Simulation summary

- Rb₂TlCdF₆ (space group No. 87): r2SCAN meta-GGA volume 18.4 Å³/atom